1. an O vacancy with added S near the interface of amorphous SiO2 on amorphous InGaZnO4 (model 2), 2.3 Å into the amorphous InGaZnO4 from interface 1: DFT-HSE06 (remark: one site in one model; the defect moves or rebonds away from this site; an unsure charge correction; a lower structure may be missing; includes a wider rearrangement of the stack; not checked against measurements) dissociation energy for release of a free S atom, defect charge q = +2 in both initial and final states 0.87 eV, sulfur binding energy (positive when bound, relative to the free atom) for EF at the top of the valence band of amorphous InGaZnO4 0.87 eV, binding energy with respect to atomic S (positive = exothermic binding) at EF = EV + Eg/2 of amorphous InGaZnO4 0.87 eV
2. an O vacancy with added S near the interface of amorphous Al2O3 on amorphous In3GaZn2O8, 0.4 Å into the amorphous Al2O3 from interface 1: DFT-HSE06 (remark: one site in one model; a lower structure may be missing; the passivant doesn't stay bonded at the defect; its depth differs with its charge; not checked against measurements) sulfur binding energy (positive when bound, relative to the free atom) for EF at the top of the valence band of amorphous In3GaZn2O8 3.80 eV, binding energy with respect to atomic S (positive = exothermic binding) at EF = EV + Eg/2 of amorphous In3GaZn2O8 1.54 eV
3. oxygen vacancy with incorporated sulfur near the interface between amorphous Al2O3 and the amorphous InGaZnO4 beneath it, depth in a-InGaZnO4 = 6.4 Å, relative to interface 1: HISS (remark: one site in one model; not checked against measurements) dissociation energy for release of a free S atom, defect charge q = 0 in both initial and final states 3.36 eV, detachment energy of sulfur as a free atom when the Fermi level lies at the conduction band edge of amorphous InGaZnO4 3.36 eV
4. oxygen vacancy with incorporated sulfur near the interface between amorphous HfO2 and the amorphous InGaZnO4 beneath it, depth in a-InGaZnO4 = 0.8 Å, relative to interface 1: DFT-r2SCAN (remark: one site in one model; a nearby site is lower; a lower state of another sort isn't counted; includes a wider rearrangement of the stack; a lower structure may be missing; not checked against measurements) dissociation energy for release of a free S atom, defect charge q = +2 in both initial and final states 2.79 eV, detachment energy of sulfur as a free atom when the Fermi level lies at the conduction band edge of amorphous InGaZnO4 2.79 eV